DFT results

r2SCAN meta-GGA run on monoclinic Al4N2PAs in Cm, monoclinic finished: mean nearest-neighbour (NN) separation for aluminum = 1.988 Å